Zr2TaNb5S12 (P1)
functional: SCAN+rVV10
remark: doubtful
directionally averaged hole effective mass (harmonic mean): 3.536 mₑ

tetragonal K$_4$Rb$_2$Au$_4$BrCl (I-4m2)
functional: r²SCAN+D4
directionally averaged hole effective mass (harmonic mean): 0.291 mₑ

tetragonal KMg$_4$Sb$_3$ (P4/mmm)
functional: PBEsol
directionally averaged hole effective mass (harmonic mean): 0.443 mₑ
G$_{VRH}$: 6.54 GPa
Young's modulus E in the Hill approximation: 17.95 GPa
elastic constant C$_{11}$: 61.60 GPa
elastic constant C$_{12}$: 9.40 GPa

tetragonal BeCu$_2$GeS$_4$ (I-42m)
functional: PBEsol
directionally averaged hole effective mass (harmonic mean): 0.313 mₑ